amorphous Si3N4 with 4.3 NH2 and 4.3 NH per 100 Å² of surface, reaction C4H11N* → C4H8 + H2N* + H* at a full inhibitor layer of butylamine (bound by BuNH2 → C4H11N*; 1.7 per nm²), 1.16 nm² surface unit cell | transition-state theory on optB88-vdW//r2SCAN+rVV10 (remark: r2SCAN+rVV10 missed its lab check on layers' densities and losses; its edge-sharing tetrahedra may be unusually reactive; one patch of a glass that a learned potential made; other bonds change too; the slab has a lower form) | log10 of the reverse rate constant in s⁻¹ (250 °C) -7.0 | Arrhenius activation energy of desorption of the gaseous product (250 °C) 0.49 eV | log10 of the rate constant of desorption of the gaseous product in s⁻¹ (250 °C) 11.4
isolated Mn⁰–Re⁰ atom pair, lowest electronic state identified | scalar-relativistic r2SCAN | highest occupied orbital energy (0.7 Å apart) -4.66 eV | highest occupied orbital energy (0.8 Å apart) -4.33 eV | highest occupied orbital energy (0.9 Å apart) -4.29 eV | highest occupied orbital energy (1 Å apart) -4.27 eV | highest occupied orbital energy (1.1 Å apart) -3.52 eV | highest occupied orbital energy (1.2 Å apart) -3.55 eV
hydroxylated (-111) surface of monoclinic HfO2 with 2.3 terminal OH/nm² and 2.3 bridging OH/nm², band of the bend of CH bonded to two C (the 6th highest in wavenumber of 9 such; 3 modes per cell) at the reacting site after the step OH* + aniline → NHPh* + H2O, 1.3 nm² supercell | rev-vdW-DF2 (remark: such values missed their lab check in r2SCAN+rVV10; the product may have lower forms) | harmonic wavenumber (intensity-weighted mean) 974 cm-1
reaction Ru(CH2CHCHCH2)(CO)3(g) + 9/16 chd(g) → Ru(s) + 15/16 C6H6(g) + 13/16 CH2CHCHCH2(g) + 3/2 CO2(g), chd: 1,3-cyclohexadiene | ωB97M-V with measured sublimation enthalpies (remark: this method missed its lab check) | reaction enthalpy at 298 K -1.43 eV
amorphous In-Ga-Zn oxide (In:Ga:Zn = 1:3:2), O atom (bonded to 2 Ga and 1 Zn; 2.21 Å from the defect) at interstitial H (charge -1; as a hydroxyl; nearest metals Ga at 2.4 Å, Zn at 2.6 Å, In at 3.0 Å, Ga at 3.1 Å and Zn at 3.3 Å) | r²SCAN (remark: not checked against measurements; a learned potential made the glass; metals trap two of the electrons, and in HSE06 such forms are almost never as stable as charge +1; includes a lasting rearrangement of the glass; without the cell's charged background, about 0.2 eV higher per unit of positive charge; with the core hole its sign may differ) | initial-state O 1s binding-energy shift (relative to its element's mean in the defect-free film) 0.54 eV | initial-state O 1s binding-energy shift (relative to the same atom without the defect) 0.33 eV
amorphous In-Ga-Zn oxide (In:Ga:Zn = 1:4:1), In atom (neighbours O at 2.11, 2.12 and 2.16 Å; nearest metal Ga at 3.35 Å; 1.6 Å from the defect) with the most spin in its sphere at an O vacancy (charge +1; the missing O was bonded to 1 In and 2 Ga; nearest metals In at 1.6 Å, Ga at 2.6 Å, Ga at 3.1 Å, Zn at 3.3 Å and Ga at 3.4 Å) | HSE06 on r2SCAN geometries (remark: a learned potential made the glass; this form is never the stable one in HSE06) | net s spin on the atom (in its PAW sphere) 0.248 electrons | net p spin on the atom (in its PAW sphere) 0.089 electrons | net d spin on the atom (in its PAW sphere) 0.001 electrons
Ta_Mo defect in a free-standing 2H-MoS2 monolayer | r2SCAN+rVV10+SOC (remark: such values missed their lab check) | transition level above valence band (+1/0) -0.31 eV | transition level below conduction band (+1/0) 2.04 eV | transition level relative to the vacuum level (+1/0) -6.44 eV | transition level above valence band (0/-1) 0.51 eV | transition level below conduction band (0/-1) 1.21 eV | transition level relative to the vacuum level (0/-1) -5.61 eV
CH2OH* -> HCHO* + H* on RhSi(011) with the MnP structure, Si-terminated, in the b < a < c setting | RPBE//rev-vdW-DF2 | activation barrier from the adsorbed reactant 0.84 eV
Cl at the bcc-Mo Σ17 (530)[001] symmetric tilt grain boundary, solute concentration at the boundary of 1 atom/0.87 nm² | PBEsol (remark: the same calculation in r2SCAN missed its lab check) | segregation energy from a substitutional site in bulk Mo (negative if bound) (most stable site) -1.70 eV
tetragonal hafnium vanadium silicide (HfVSi) in P4/nmm, r2SCAN-relaxed structure | LAK + Boltzmann transport with a constant mean free path (remark: the same calculation in r2SCAN missed its lab check; so anisotropic that a polycrystal's value can lie far from the mean) | ordinary weak-field Hall coefficient at 295 K (negative if electron-like) (field along a) 1.66 ×10⁻¹⁰ m³/C | ordinary weak-field Hall coefficient at 295 K (negative if electron-like) (field along c) 0.852 ×10⁻¹⁰ m³/C | ordinary weak-field Hall coefficient at 295 K (negative if electron-like) (averaged over directions) 1.39 ×10⁻¹⁰ m³/C
α-Al2O3 in R-3c, interstitial H, net spin 1 μB at charge 0 and 0 μB at charge -1 | HSE06 (remark: one charge is never the lowest (negative U); such values missed their lab check) | relaxation energy (charge 0, from the geometry of charge -1) 2.46 eV | Huang Rhys factor (charge 0, from the geometry of charge -1) 42 | effective phonon energy (charge 0, along the 0/-1 configuration coordinate) 53 meV | relaxation energy (charge -1, from the geometry of charge 0) 2.41 eV | Huang Rhys factor (charge -1, from the geometry of charge 0) 41 | effective phonon energy (charge -1, along the 0/-1 configuration coordinate) 55 meV
interstitial H in amorphous InGaZnO4 (cooled at 270 K/ps), 168-atom sample no. 5 | HISS (remark: a learned potential made the glass; the activation energy is too high, to judge by measurements; the highest saddle's energy is only estimated) | long-range migration barrier from the deepest site (charge +1) 1.23 eV
a-InGaO (In:Ga = 1:1), In atom (bonded to 5 O at 2.03 to 2.21 Å), defect-free, melt-quenched sample 1 | r2SCAN with semicore states (remark: such values missed their lab check, which had only other elements; a learned potential made the glass) | quadrupole coupling C_Q of ¹¹⁵In 285 MHz
nitrided SiO2 on the polar faces of 4H-SiC, O vacancy (charge 0; 0.9 Å into the amorphous SiO2 from the interface at the Si face (0001) of 4H-SiC; nearest its centre are Si at 1.4 Å, Si at 1.5 Å and O at 2.4 Å) in a stack | PBEsol on HSE06 geometries (remark: atoms' shifts narrowly missed their lab check; one small model of the interface) | initial-state Si 2p binding-energy shift caused by the defect (mean over 3 atoms 3.5 Å from the defect's centre) 0.01 eV | initial-state Si 2p binding-energy shift caused by the defect (mean over 2 atoms 3.6 Å from the defect's centre) 0.01 eV
gaseous PH2(OtBu)⁺, doublet, cation of: (tert-butoxy)phosphine | ωB97X-D3(BJ) | Hirshfeld charge on the P atom 0.54 e | Hirshfeld charge on each lone H on the central P 0.09 e | Hirshfeld charge on the tert-butoxo ligand 0.30 e | Hirshfeld spin population on the P atom 0.65 | Hirshfeld spin population on each lone H on the central P 0.05 | Hirshfeld spin population on the tert-butoxo ligand 0.24
amorphous SiO2 with 4.1 OH per nm², inhibitor layer of pyridine (bound by pyridine → pyridine*), 1.45 nm² cell | optB88-vdW//r2SCAN+rVV10 (remark: r2SCAN+rVV10 missed its lab check on layers' densities and losses; one more molecule would fit; one patch of a glass that a learned potential made; the slab has a lower form; this layer may not form) | saturation coverage (until sites run out or further molecules gain over 0.5 eV less than the first) 2.1 molecules per nm²